cubic silver (Ag) [Fm-3m], Hf diffusing by the vacancy mechanism, on Ag's site, paired with a vacancy of Ag
functional: RPBE on r²SCAN geometries
remark: not checked against measurements
3D migration barrier: 0.94 eV
maximum saddle-point energy of the dopant-moving jumps, with the lowest dopant–vacancy pair as zero: 0.94 eV
vacancy–solute binding energy, positive for attraction: 0.03 eV

cubic AlIr [Pm-3m], vanadium diffusing by the vacancy mechanism, on Al's site, paired with a vacancy of Al
functional: PBEsol on r²SCAN geometries
remark: not checked against measurements; activation energies built on it missed their lab check
3D migration barrier: 3.36 eV
maximum saddle-point energy of the dopant-moving jumps, with the lowest dopant–vacancy pair as zero: 3.36 eV